First-principles data

Calculations on the (100) surface plane of orthorhombic antiperovskite Ba₃GeO with r2SCAN+rVV10 yield an ionization energy of 1.79 eV.

Calculations on TaNb₂O₆ (space group P4̄2₁m) with DFT (r2SCAN) yield an average volume per atom of 11.8 Å³ per atom.